Computed values

rhombohedral LaCuO3(01-12)/orthorhombic BaSiO3(001) was studied in r²SCAN+rVV10 with HSE06 band edges (remark: this method failed a lab check: a barrier's change between two metals on one substrate), where its barrier height Φ_Bn equals 4.88 eV and its barrier height Φ_Bp equals 1.58 eV.
Within DFT (r2SCAN), an Ag3Sc/a-Al2O3 gate stack (remark: a learned potential made the glass; this method failed a lab check: effective work function on HfO₂) is found to have a gate electrode EWF of 3.75 eV.
Within r²SCAN+rVV10, the cubic AlSb(110)/monoclinic Ga2S3(010) interface is found to have a shortest interfacial contact distance of 2.27 angstrom.
4H-SiC with an a-Al2Ti2O7 overlayer was studied in dielectric-dependent PBE0 (remark: a learned potential made the glass), where its calculated gate dielectric bandgap equals 5.57 eV.
Within r²SCAN+rVV10, Ir(001) on ZnTiO3(10−14) (ilmenite structure) (remark: this method failed a lab check: a work of adhesion's change between two substrates) is found to have a work of separation of 1.53 J m-2, a work of adhesion W_ad (at most 2γ_metal) of 1.53 J m-2 and a wetting angle of 125 deg.
the hexagonal WC(10-10)/orthorhombic Mg2SiO4(100) interface was studied in r²SCAN+rVV10, where its shortest interfacial contact distance equals 2.16 angstrom and its dipole potential step across the interface equals 0.759 eV.
Within r²SCAN+rVV10 with HSE06 band edges, I-42m Cu2CdSnTe4(001) on Fm-3m MgSe(100) is found to have a band offset VBM(Cu2CdSnTe4) − VBM(MgSe) of 1.10 eV and a band offset CBM(Cu2CdSnTe4) − CBM(MgSe) of -0.922 eV.
Within r²SCAN+rVV10, the cubic Ta(110)/cubic SrTiO3(100) interface is found to have a shortest interfacial contact distance of 2.11 angstrom and a dipole potential step across the interface of 0.912 eV.